Ta3Cr in P4/mmm, (110) surface, 8.9 Å film by HISS+SOC (remark: doubtful: it includes the strain energy of another functional's geometry) → γ_surf 2.95 J/m²
Ni₅O₈ in C2/m, monoclinic, (100) face, 4.5-Å-thick slab by PBEsol+SOC (remark: not the ground state; doubtful: it includes the strain energy of another functional's geometry) → γ_surf 0.60 J/m²